compound & space group & functional & remark & formation energy [eV per atom] \\
\hline
ordered Ge$_{0.75}$Sn$_{0.25}$ & P3m1, #156 & GGA-PBE & - & 0.08 \\
ordered PtSi$_{0.25}$Ge$_{0.75}$ & R3, #146 & MACE-MPA-0 (machine-learned potential) & - & -0.37 \\
ordered Ir$_2$Si$_{0.5}$Ge$_{0.5}$ & P$\bar{6}$m2, #187 & WC & doubtful: it includes the strain energy of another functional's geometry & -0.16 \\
NbNi$_9$Ga$_2$ & P4/mmm, #123 & GGA-PBE & doubtful: it includes the strain energy of another functional's geometry & -0.31 \\